First-principles data

* (0001) trigonal CaMg₂Sb₂ surface (P3̄m1), 7.5-Å-thick slab: PBEsol nearest-neighbor distance averaged over all atoms 2.856 angstrom, geometric slab thickness excluding atomic radii 5.012 angstrom, shortest interatomic distance d_min 2.750 angstrom